(0001)-oriented Zn2SnSbAsTe surface (space group P3m1)
functional: r2SCAN+rVV10
surface energy: 0.47 J/m²

LaBiOSeS (space group P4/nmm), (001) surface
functional: r2SCAN+rVV10
surface energy: 0.27 J/m²

(0001)-oriented Co9Si surface (space group R-3m)
functional: r²SCAN
surface energy: 2.53 J/m²

(110)-oriented La2Be2GeSi surface (space group Imm2)
functional: r²SCAN
surface energy: 1.19 J/m²

(11-23)-oriented HfNbMn3Ga surface (space group P63mc)
functional: r²SCAN
surface energy: 2.23 J/m²

TlCd5O(OH)6F5 (space group Pm), (20-1) surface
functional: r2SCAN+rVV10
surface energy: 0.68 J/m²

(001)-oriented TiTa2Co9 surface (space group P4/mmm)
functional: r²SCAN
surface energy: 2.54 J/m²

(121)-oriented LaTaON2 perovskite surface (space group Imma)
functional: r2SCAN+rVV10
surface energy: 1.65 J/m²

(100)-oriented cubic perovskite SrFeO3 surface
functional: r²SCAN
surface energy: 1.19 J/m²

(11-23)-oriented palmierite-type Sr3V2O8 surface
functional: r²SCAN
surface energy: 0.77 J/m²

(101)-oriented K4CdAsP surface (space group I4mm)
functional: r²SCAN
remark: perhaps lowered by a distortion
surface energy: 0.21 J/m²

(001)-oriented Mg5Cu2As4 surface (space group P-4m2)
functional: r²SCAN
surface energy: 0.66 J/m²